Simulation summary

ordered Ba₀.₅Sr₀.₅Ag [Fm3̄m]
functional: r2SCAN
colour CIELAB (L*): 66
colour CIELAB (a*): 3
colour CIELAB (b*): -18
colour CIELAB (C*): 19

Rb6MnSe4 [P63mc]
functional: r2SCAN+rVV10
mean Bader charge (Rb): 0.77 e
mean Bader charge (Mn): 1.05 e
mean Bader charge (Se): -1.41 e